DFT-PBE predicts that beta-TaNO has a minimum nearest-neighbour distance of 2.019 Å.
DFT-r2SCAN predicts that monoclinic ordered Hf0.5Zr0.5O2 [Pc, No. 7] has a minimum nearest-neighbour distance of 2.024 Å.
DFT-PBEsol gives MgV2O6 [C2/m] a minimum nearest-neighbour distance of 1.627 Å.
DFT-PBEsol predicts that monoclinic PtPdGeSi [P21/m, No. 11] has a minimum nearest-neighbour distance of 2.412 Å.
DFT-PBEsol gives monoclinic Hf2CuAl3 [Cm, No. 8] a minimum nearest-neighbour distance of 2.427 Å.
DFT-PBEsol predicts that monoclinic ordered Ga0.5Al0.5N [Cm, No. 8] has a minimum nearest-neighbour distance of 1.888 Å.
DFT-PBEsol gives monoclinic TiGe2O6 [C2, No. 5] a minimum nearest-neighbour distance of 1.740 Å.
DFT-PBEsol predicts that monoclinic GaAl5 [C2/m, No. 12] has a minimum nearest-neighbour distance of 2.791 Å.
DFT-PBE predicts that monoclinic ordered Ga0.75Al0.25N [C2/m, No. 12] has a minimum nearest-neighbour distance of 2.073 Å.
DFT-PBEsol predicts that CoNiSi4 [C2/m] has a minimum nearest-neighbour distance of 2.277 Å.
DFT-PBEsol predicts that Ru2GeSi [P21] has a minimum nearest-neighbour distance of 2.394 Å.
DFT-PBE gives monoclinic ordered In0.5Al0.5Sb [Cm, No. 8] a minimum nearest-neighbour distance of 2.821 Å.
DFT-PBE predicts that monoclinic ordered Ga0.2Al0.8P0.8As0.2 [Cm, No. 8] has a minimum nearest-neighbour distance of 2.380 Å.
DFT-PBEsol predicts that monoclinic Au3CuSn4 [C2/m, No. 12] has a minimum nearest-neighbour distance of 2.608 Å.
DFT-PBEsol predicts that monoclinic IrCoGeSi [P21, No. 4] has a minimum nearest-neighbour distance of 2.360 Å.
DFT-PBE predicts that LiPbOI [C2/m] has a minimum nearest-neighbour distance of 1.846 Å.